At the PBEsol level, the band of the O-H stretch of OH bonded to Si (one mode per cell) at the reacting site after the step Sn-O-H* + HfCl4 → Sn-O-HfCl3* + HCl (earlier: SnCl4 binds at O-H and loses Cl as HCl, then H2O replaces the grafted group's Cl with OH, releasing HCl (three times)) on (101)-oriented alpha-cristobalite SiO<sub>2</sub> with 4.9 Q3 Si-OH surface sites per nm² (simulation cell of 1.6 nm²) (remark: not checked against measurements; the product may have lower forms; rough, from few k-points) shows an integrated IR absorption intensity per cell, summed over both in-plane polarisations of 330 km/mol.